Task: estimate the DFT (r2SCAN) result for AgRuTaO5 in P3.
Answer: largest atomic magnetic moment 1.16 Bohr magnetons, magnetisation μ0M 0.23 T and E(lowest non-FM order) − E(FM) 1 meV per magnetic atom

Task: estimate the r2SCAN+rVV10 result for Tl2SiTeO6 in P-31c.
Answer: mass per unit volume 6.91 g/cm^3 and atomization energy per atom 4.54 eV/atom

Q: What does DFT (r2SCAN) give for Ni2GaAl3O8 in P4122?
A: The incompressibility is 225 GPa.

Q: What does hybrid DFT (HSE06) give for CuMg2AlTe4 in I-42m?
A: The calculated smallest direct gap is 2.54 eV.

Task: estimate the derived from G0W0@HSE06 result for AgMg2Ga2NOF12 in Cm.
Answer: band gap increase from HSE06 to G0W0 3.30 eV

Task: estimate the DFT (r2SCAN) result for WMoB in P4/mbm (remark: with spin-orbit coupling).
Answer: E_hull (compound itself excluded from the hull) 55 meV per atom

Q: What does DFT (r2SCAN) give for AlTiTaN4 in I-4m2?
A: The average volume per atom is 10.5 Å3/atom.

Task: estimate the r2SCAN+rVV10 result for Sb2SiS5 in P21/c.
Answer: mass per unit volume 3.38 g/cm^3, E_hull (compound itself excluded from the hull) 57 meV per atom and atomization energy per atom 3.65 eV/atom

Q: What does r2SCAN+U give for SrLa2GeO6 in C2/m (no spin)?
A: The average volume per atom is 14.0 Å3/atom.

Task: estimate the r2SCAN+rVV10 result for NdAlBi2 in P21/m.
Answer: average volume per atom 29.9 Å3/atom

Task: estimate the diffusion Monte Carlo on cohesion (with LDA's fixed nodes, against r2SCAN) result for cristobalite-type boron phosphate in I-4.
Answer: cohesive energy correction ΔE_coh from diffusion quantum Monte Carlo -0.02 eV/atom

Q: What does r2SCAN+rVV10 give for colquiriite LiCAF?
A: The mass per unit volume is 3.04 g/cm^3, the E_hull (compound itself excluded from the hull) is -16 meV per atom and the atomization energy per atom is 5.33 eV/atom.
Experimentally, it has a density of 2.99 g/cm³ (trigonal, 300 K).

Q: What does DFT (r2SCAN) give for Mn2AlO5(OH) in Pmn21?
A: The modulus of rigidity (G) is 145 GPa and the E-modulus is 356 GPa.

Q: What does DFT (r2SCAN) give for a (01-12)-oriented Be4BC2N surface in R-3m?
A: The surface energy σ is 0.79 J/m2.

Q: What does r2SCAN+rVV10 give for PbGeI3 in P-3m1?
A: The magnetization M is 0.00 μB/atom.

Q: What does DFT (r2SCAN) give for RuOs2O6 in Pbcn?
A: The E_f is -1.06 eV/atom.

Q: What does r2SCAN+U give for Y3MnO6 in C2/c?
A: The mass per unit volume is 5.30 g/cm^3 and the E_hull (compound itself excluded from the hull) is 48 meV per atom.

Q: What does HSEsol give for Rb3MgInSn3 in P212121?
A: The magnetization M is 0.00 μB/atom.

Q: What does hybrid DFT (HSE06) give for HgMn4Te4 in I4/mmm?
A: The average volume per atom is 34.7 Å3/atom.

Q: What does r2SCAN+rVV10 give for InAlSe2S in Cc?
A: The mass per unit volume is 4.26 g/cm^3, the E_hull (compound itself excluded from the hull) is 44 meV per atom and the atomization energy per atom is 3.86 eV/atom.

Task: estimate the r2SCAN+U result for Li6Mn4TeF12 in I-43m.
Answer: calculated bandgap 3.91 eV

Task: estimate the DFT (r2SCAN) result for cubic antiperovskite Mg3AsN.
Answer: mass per unit volume 3.62 g/cm^3, E_hull (compound itself excluded from the hull) -35 meV per atom and atomization energy per atom 3.45 eV/atom

Q: What does r2SCAN+rVV10 give for Ag12PdAu3Te6Cl2 in R32?
A: The average volume per atom is 22.3 Å3/atom.

Q: What does r2SCAN+U give for MnFeIn2O6 in Ibca?
A: The energy lowering from the most stable collinear to a spiral spin structure is 0.0 meV per magnetic atom, the deviation from collinearity of the nearest mutually rotated spins in the spin spiral is 0.00 ° and the spin-spiral rotation angle per unit length is 0 ° per nm.